Q: What does optB88-vdW//r2SCAN+rVV10 give for the reaction [C4H9S]* + MoO2(acac)2 → acac* + [C4H9S]MoO2(acac) (MoO2(acac)2 = bis(acetylacetonato)dioxomolybdenum) at a full inhibitor layer of butanethiol (bound by BuSH → C4H9S* + ½ H2; 5.9 per nm²), less one molecule per cell, on bare Mo(110) slab (1.54 nm² cell) (remark: not checked against measurements; from a constrained structure, not a true saddle; the top may be a constrained point on the way into the layer)?
A: The transition-state level, with the zero of energy at the separated reactants is 2.15 eV.

Q: What does HSE06-D3(BJ)//r2SCAN+rVV10 give for the reaction O-H* + InMe3 → O-InMe2* + CH4 (InMe3 = trimethylindium) at a full inhibitor layer of butanethiol (bound by BuSH + OH* → C4H9S* + H2O; 3.3 per nm²) on amorphous HfO<sub>2</sub> surface with an OH density of 6.7 nm⁻² (1.19 nm² cell) (remark: not checked against measurements; one patch of a glass that a learned potential made)?
A: The transition-state level, with the zero of energy at the separated reactants is -0.23 eV, the barrier height measured from the adsorbed state is 0.72 eV, the TS energy on the inhibited surface relative to that on the uninhibited surface, each at its best site is 0.60 eV, the reaction energy to the adsorbed products, relative to the separated reactants is -2.14 eV and the E(separated products) − E(separated reactants) is -1.98 eV.

Q: What does optB88-vdW//r2SCAN+rVV10 give for the reaction O-H* + Ru(tmm)(CO)3 → O-Ru(CO)3(tmm·H)* (Ru(tmm)(CO)3 = tricarbonyl(trimethylenemethane)ruthenium) at a full inhibitor layer of 3-hexyne (bound by hexyne + H* → C6H11*; 3.1 per nm²), less one molecule per cell, on O-covered TiN(111) (1 ML O in the sites the next N layer would occupy), 1/3 of the O carrying H (1.62 nm² cell) (remark: not checked against measurements; from a constrained structure, not a true saddle)?
A: The transition-state level, with the zero of energy at the separated reactants is 2.52 eV, the barrier height measured from the adsorbed state is 3.17 eV and the TS energy on the inhibited surface relative to that on the uninhibited surface, each at its best site is 1.88 eV.

Task: estimate the r2SCAN+rVV10 result for the reaction [C6H5N]H* + InCp → [C6H5N]In* + CpH (InCp = (cyclopentadienyl)indium) at a full inhibitor layer of aniline (bound by aniline + OH* → C6H6N* + H2O; 4.5 per nm²) on amorphous Al<sub>2</sub>O<sub>3</sub> surface with an OH density of 7.2 nm⁻² (1.11 nm² cell) (remark: not checked against measurements; from a constrained structure, not a true saddle; one patch of a glass that a learned potential made; the slab has a lower form).
Answer: transition-state level, with the zero of energy at the separated reactants 3.41 eV and barrier height measured from the adsorbed state 3.76 eV

Q: What does r2SCAN+rVV10 give for the reaction Ru(tmm)(CO)3 → Ru(CO)3* + tmm* (Ru(tmm)(CO)3 = tricarbonyl(trimethylenemethane)ruthenium) at a full inhibitor layer of octylphosphonic acid (bound by OctPO3H2 → PC8H18O3* + ½ H2; 5.4 per nm²) on bare Cu(111) slab (1.48 nm² cell) (remark: not checked against measurements; a structure isn't fully relaxed; a surface atom is drawn up, over an unknown barrier; from a constrained structure, not a true saddle; its electronic state is in doubt; the inhibitors move aside, over an unknown barrier)?
A: The transition-state level, with the zero of energy at the separated reactants is 4.42 eV, the barrier height measured from the adsorbed state is 4.76 eV and the TS energy on the inhibited surface relative to that on the uninhibited surface, each at its best site is 4.96 eV.

Q: What does RPBE//r2SCAN+rVV10 give for the reaction Ru(tmm)(CO)3 → C7H5O3Ru* + H* (by C-H scission; Ru(tmm)(CO)3 = tricarbonyl(trimethylenemethane)ruthenium) on bare WC(0001), ending in W (0.88 nm² cell) (remark: r2SCAN+rVV10 missed its lab check on barriers)?
A: The transition-state level, with the zero of energy at the separated reactants is -2.50 eV.

Task: estimate the rev-vdW-DF2//r2SCAN+rVV10 result for the reaction [C6H5N]H* + Ru(EtCp)2 → [C6H5N]Ru(EtCp)* + EtCpH (Ru(EtCp)2 = bis(ethylcyclopentadienyl)ruthenium) at a full inhibitor layer of aniline (bound by aniline → C6H6N* + H*; 2.7 per nm²), less one molecule per cell, on bare NiSi(010), in the setting Pnma, whose b is the shortest axis (1.13 nm² cell) (remark: not checked against measurements; from a constrained structure, not a true saddle; the slab has a lower form).
Answer: transition-state level, with the zero of energy at the separated reactants 2.90 eV

Task: estimate the HSE06-D3(BJ)//r2SCAN+rVV10 result for the reaction [C8H17O3P]H* + Hf(NMe2)4 → [C8H17O3P]Hf(NMe2)3* + HNMe2 (Hf(NMe2)4 = tetrakis(dimethylamido)hafnium) at a full inhibitor layer of octylphosphonic acid (bound by OctPO3H2 + OH* → PC8H18O3* + H2O; 4.1 per nm²), less one molecule per cell, on amorphous SiO<sub>2</sub> surface with an OH density of 4.1 nm⁻² (1.45 nm² cell) (remark: not checked against measurements; a higher saddle may lie on the way; an unconfirmed saddle; one patch of a glass that a learned potential made; the reference layer relaxed to a lower form; the slab has a lower form).
Answer: transition-state level, with the zero of energy at the separated reactants -0.36 eV and barrier height measured from the adsorbed state 0.46 eV

Q: What does rev-vdW-DF2//r2SCAN+rVV10 give for the reaction [C6H5N]H* + MoCl5 → [C6H5N]MoCl4* + HCl at a full inhibitor layer of aniline (bound by aniline + OH* → C6H6N* + H2O; 4.9 per nm²) on hydroxylated wurtzite ZnO(0001) (5.6 bridging OH/nm²) (1.44 nm² cell) (remark: not checked against measurements; from a constrained structure, not a true saddle; the polar slab has an unscreened field)?
A: The transition-state level, with the zero of energy at the separated reactants is 3.66 eV.

Task: estimate the rev-vdW-DF2//r2SCAN+rVV10 result for the reaction Ru(tmm)(CO)3 → C7H5O3Ru* + H* (by C-H scission; Ru(tmm)(CO)3 = tricarbonyl(trimethylenemethane)ruthenium) at a full inhibitor layer of p-toluidine (bound by toluidine → C7H8N* + ½ H2; 1.9 per nm²) on bare Ru(0001) slab (1.57 nm² cell) (remark: not checked against measurements; the inhibitors move aside, over an unknown barrier).
Answer: transition-state level, with the zero of energy at the separated reactants 0.97 eV, barrier height measured from the adsorbed state 1.40 eV and TS energy on the inhibited surface relative to that on the uninhibited surface, each at its best site 4.00 eV

Task: estimate the rev-vdW-DF2//r2SCAN+rVV10 result for the reaction Hf(MeCp)2Me2 → C14H19Hf* + H* (by C-H scission; Hf(MeCp)2Me2 = dimethylbis(methylcyclopentadienyl)hafnium) at a full inhibitor layer of acetylacetone (enol) (bound by Hacac → C5H7O2* + ½ H2; 2.7 per nm²) on bare W(110) slab (1.48 nm² cell) (remark: not checked against measurements).
Answer: transition-state level, with the zero of energy at the separated reactants 1.60 eV, barrier height measured from the adsorbed state 2.18 eV and TS energy on the inhibited surface relative to that on the uninhibited surface, each at its best site 3.66 eV

Q: What does r2SCAN+rVV10 give for the reaction [C2H3O2]* + MoCl5 → Cl* + [C2H3O2]MoCl4* at a full inhibitor layer of acetic acid (bound by AcOH + OH* → C2H3O2* + H2O; 4.1 per nm²), less one molecule per cell, on amorphous MoO3 with 4.1 OH per nm² (a model of molybdenum's native oxide) (1.46 nm² cell) (remark: not checked against measurements; a structure isn't fully relaxed; an unconfirmed saddle; one patch of a glass that a learned potential made; the reference layer relaxed to a lower form)?
A: The transition-state level, with the zero of energy at the separated reactants is 0.40 eV.

Q: What does rev-vdW-DF2//r2SCAN+rVV10 give for the reaction Si-H* + MoOCl4 → Si-MoOCl3* + HCl on Si(110) at 1 ML H coverage (one H on every top-layer Si) (1.25 nm² cell) (remark: r2SCAN+rVV10 missed its lab check on barriers; a lower path may exist; a spin crossing wasn't calculated; its electronic state is in doubt)?
A: The transition-state level, with the zero of energy at the separated reactants is 0.86 eV.

Task: estimate the rev-vdW-DF2//r2SCAN+rVV10 result for the reaction O-H* + Ru(tmm)(CO)3 → O-Ru(CO)3(tmm·H)* (Ru(tmm)(CO)3 = tricarbonyl(trimethylenemethane)ruthenium) at a full inhibitor layer of butylphosphonic acid (bound by BuPO3H2 → PC4H10O3* + H*; 2.8 per nm²) on native oxide of Co metal (wurtzite CoO(0001) model, 5.7 bridging OH groups per nm²) (1.40 nm² cell) (remark: not checked against measurements; a higher saddle may lie on the way; a surface atom is drawn up, over an unknown barrier; an unconfirmed saddle; other bonds change too; the true top may be higher; this method nearly closes the oxide's gap).
Answer: transition-state level, with the zero of energy at the separated reactants 0.28 eV, barrier height measured from the adsorbed state 0.80 eV and TS energy on the inhibited surface relative to that on the uninhibited surface, each at its best site -0.16 eV

Task: estimate the rev-vdW-DF2//r2SCAN+rVV10 result for the reaction MoCl5 → MoCl4* + Cl* at a full inhibitor layer of 3-hexyne (bound by hexyne + H* → C6H11*; 2.7 per nm²), less one molecule per cell, on OH-terminated a-WO<sub>3</sub> (4.1 OH/nm²) as a model for tungsten native oxide (1.46 nm² cell) (remark: not checked against measurements; one patch of a glass that a learned potential made).
Answer: transition-state level, with the zero of energy at the separated reactants 0.10 eV, barrier height measured from the adsorbed state 0.80 eV, TS energy on the inhibited surface relative to that on the uninhibited surface, each at its best site 0.65 eV and reaction energy to the adsorbed products, relative to the separated reactants -0.85 eV

Q: What does rev-vdW-DF2//r2SCAN+rVV10 give for the reaction [C4H9S]* + Ru(EtCp)2 → EtCp* + [C4H9S]Ru(EtCp) (Ru(EtCp)2 = bis(ethylcyclopentadienyl)ruthenium) at a full inhibitor layer of butanethiol (bound by BuSH → C4H9S* + ½ H2; 6.5 per nm²), less one molecule per cell, on bare NiAl(110) (0.92 nm² cell) (remark: not checked against measurements; a lower path may exist; an inhibitor lifts off the surface, over an unknown barrier; from a constrained structure, not a true saddle; the reference layer relaxed to a lower form)?
A: The transition-state level, with the zero of energy at the separated reactants is 5.70 eV and the barrier height measured from the adsorbed state is 6.41 eV.

Task: estimate the ωB97M-V//r2SCAN+rVV10 result for the reaction O-H* + Hf(NMe2)4 → O-Hf(NMe2)3* + HNMe2 (Hf(NMe2)4 = tetrakis(dimethylamido)hafnium) at a full inhibitor layer of (dimethylamino)trimethylsilane (bound by SiMe3(NMe2) + H* → SiC3H9* + C2H7N; 2.5 per nm²) on amorphous Si2N2O with 1.7 NH2, 3.4 OH and 3.4 NH per nm² (1.18 nm² cell) (remark: not checked against measurements; from a constrained structure, not a true saddle; its edge-sharing tetrahedra may be unusually reactive; one patch of a glass that a learned potential made; the slab has a lower form).
Answer: transition-state level, with the zero of energy at the separated reactants 2.77 eV, barrier height measured from the adsorbed state 3.62 eV and TS energy on the inhibited surface relative to that on the uninhibited surface, each at its best site 4.48 eV

Task: estimate the rev-vdW-DF2//r2SCAN+rVV10 result for the reaction Ru(tmm)(CO)3 → Ru(tmm)(CO)2* + CO* (Ru(tmm)(CO)3 = tricarbonyl(trimethylenemethane)ruthenium) on pristine TiC(100) (1.21 nm² cell) (remark: r2SCAN+rVV10 missed its lab check on barriers).
Answer: transition-state level, with the zero of energy at the separated reactants -0.80 eV

Q: What does rev-vdW-DF2//r2SCAN+rVV10 give for the reaction Ru(tmm)(CO)3 → C7H5O3Ru* + H* (by C-H scission; Ru(tmm)(CO)3 = tricarbonyl(trimethylenemethane)ruthenium) at a full inhibitor layer of butylphosphonic acid (bound by BuPO3H2 → PC4H10O3* + ½ H2; 5.4 per nm²), less one molecule per cell, on bare Co(0001) slab (1.47 nm² cell) (remark: not checked against measurements; an unconfirmed saddle; the inhibitors move aside, over an unknown barrier; the top may be a constrained point on the way into the layer)?
A: The transition-state level, with the zero of energy at the separated reactants is 1.97 eV, the barrier height measured from the adsorbed state is 2.56 eV and the TS energy on the inhibited surface relative to that on the uninhibited surface, each at its best site is 4.16 eV.

Task: estimate the r2SCAN+rVV10 result for the reaction N-H* + HfCl4 → N-HfCl3* + HCl at a full inhibitor layer of phenol (bound by phenol → C6H5O* + H*; 1.7 per nm²), less one molecule per cell, on amorphous Si<sub>3</sub>N<sub>4</sub> with 4.3 NH<sub>2</sub> and 4.3 NH per 100 Å² of surface (1.16 nm² cell) (remark: not checked against measurements; its edge-sharing tetrahedra may be unusually reactive; one patch of a glass that a learned potential made; the slab has a lower form).
Answer: transition-state level, with the zero of energy at the separated reactants -1.65 eV, barrier height measured from the adsorbed state 0.35 eV, TS energy on the inhibited surface relative to that on the uninhibited surface, each at its best site -0.36 eV and E(separated products) − E(separated reactants) -0.81 eV

Q: What does r2SCAN+rVV10 give for the reaction Ge-H* + MoCl5 → Ge-MoCl4* + HCl at a full inhibitor layer of (dimethylamino)trimethylsilane (bound by SiMe3(NMe2) + H* → SiC3H9* + C2H7N; 3.3 per nm²), less one molecule per cell, on Si<sub>0.5</sub>Ge<sub>0.5</sub>(100) with OH on each dimer's Si and H on its Ge, on alternate sides of the row (1.22 nm² cell) (remark: not checked against measurements; an electron may have moved between the precursor and the surface; from a constrained structure, not a true saddle; one random arrangement of the alloy)?
A: The transition-state level, with the zero of energy at the separated reactants is 0.67 eV, the barrier height measured from the adsorbed state is 1.80 eV and the TS energy on the inhibited surface relative to that on the uninhibited surface, each at its best site is 1.49 eV.

Task: estimate the r2SCAN+rVV10 result for the reaction butanal → C4H7O* + H* (by C-H scission, with the H going to the surface's N) on bare cubic TaN(100), distorted (1.54 nm² cell) (remark: this method missed its lab check on barriers; its electronic state is in doubt; the ideal slab's distortion is peculiar to this cell).
Answer: transition-state level, with the zero of energy at the separated reactants -1.70 eV

Q: What does RPBE//r2SCAN+rVV10 give for the reaction O-H* + AlMe3 → O-AlMe2* + CH4 (AlMe3 = trimethylaluminium) on amorphous-like RuO<sub>2</sub> layer on Ru(0001) with 3.8 surface OH per nm² (modelling Ru's native oxide) (1.57 nm² cell) (remark: r2SCAN+rVV10 missed its lab check on barriers; a higher saddle may lie on the way; its electronic state is in doubt; one patch of a glass that a learned potential made; the reference surface relaxed to a lower form)?
A: The transition-state level, with the zero of energy at the separated reactants is -0.39 eV.